Calculated properties

Sc2VFeO6 (No. 14) by optB88-vdW -> density of states within about 0.4 eV of the Fermi energy 0.685 states/eV per atom, spin polarisation of the electronic states near the Fermi level -15.27 %, maximum local spin moment 2.165 μB
Ba5Mg (No. 123), (110)-oriented surface, 12.3 Å thick layer by HISS (remark: doubtful: it includes the strain energy of another functional's geometry) -> surface energy γ 0.3 J/m²
AgHg2AlS4 (I-42m) by HISS -> computed Eg 2.0 eV
SmTl (Pm-3m) by PBEsol+SOC -> magnetic moment 2.9 Bohr magnetons per atom